Calculated properties

Calculations on a nanosheet of SnI2O6F2 (P2_1, no. 4) (1 layer) with HISS yield an electron affinity of 3.0 eV. Calculations on Sr4Li3AgTe4F4 (I-42m, no. 121) with r2SCAN (remark: doubtful) yield a hole mass (harmonic mean over directions) of 0.614 m_e. Calculations on a neutral K vacancy in K2IrBr6 (potassium hexabromoiridate(IV)) (C2/m, no. 12) (36-atom cell) with PBEsol yield a density of states within about 0.4 eV of the Fermi level of 0.743 states/eV per atom, a spin polarisation near the Fermi level of -20.79 % and a largest spin moment on one atom of 0.529 μB. Calculations on MnFe7 (I4/mmm, no. 139) with PBEsol+SOC yield a magnetic moment of 2.0 μB per atom. Calculations on ordered MgPb3Te2.5S0.5Se (P1, no. 1) with HSE06 (remark: doubtful: it includes the strain energy of another functional's geometry) yield an energy of mixing from MgPb3S3Se and MgPb3Te3Se in the Cm structure of 7.447 meV/atom. Calculations on the (010) surface of BaWN3 (C2/m) (5.8 Å film) with r2SCAN yield a surface energy of 0.9 J/m². Calculations on the (11-20) facet of KMnVF6 (P312, no. 149) (10.9 Å film) with r2SCAN (remark: doubtful) yield a surface energy of 0.4 J/m². Calculations on Fe4RuCo4Ni (Pm, no. 6) with MACE-MPA-0 (machine-learned potential) yield a bulk modulus of 189 GPa.